We ran DD-PBE0 on HSE06 geometries on Se on a lattice site paired with S on a lattice site (SeSi–SSi) in diamond cubic elemental silicon (charge +1, spin 1/2, about C3v symmetry) (remark: probably depends on the cell's size; sensitive to the k-mesh) and found that its net unpaired spin on all sulfur atoms combined is 0.02 electrons, its net unpaired spin on all selenium atoms combined is 0.02 electrons and its net unpaired spin on all silicon atoms combined is 0.96 electrons.